With r²SCAN+rVV10, we obtain for tetragonal SrTiO3(001) (SrO termination), clean at the outset, carrying 14.9 adsorbed HCl per nm² (1.21 nm² supercell) (remark: a lower structure may exist; a rebuilt layer, which a real surface needn't reach; from a provisional projection) a mean ICOHP in the unmodified structure for the back bonds to O that remain intact when surface Sr binds 6 added Cl and is lifted of -0.73 eV and a mean ICOHP of unbroken Sr–O backbonds after surface modification (lifted surface Sr bound to 6 added Cl) of -0.72 eV.